PET-OMat-S (machine-learned potential) run on TaMoCo₄Ni₂ (space group #38), biaxially strained by +1.6% in the (010) plane finished: E(ε) − E(0) = 7.731 meV atom⁻¹, mean biaxial stress (tension positive) = 6.412 GPa
PBE run on brookite (TiO₂), -1.5% [010] uniaxial strain, lateral dimensions fixed finished: E(ε) − E(0) = 2.482 meV atom⁻¹, uniaxial stress (+ tensile, − compressive) = -4.336 GPa
PBE+D3 run on Se (space group #152), biaxially strained by -2.25% in the (0001) plane finished: E(ε) − E(0) = 3.327 meV atom⁻¹, mean biaxial stress (tension positive) = -0.663 GPa
rev-vdW-DF2 run on BAs (space group #194), biaxially strained by +0.5% in the (0001) plane finished: E(ε) − E(0) = 1.198 meV atom⁻¹, mean biaxial stress (tension positive) = 2.125 GPa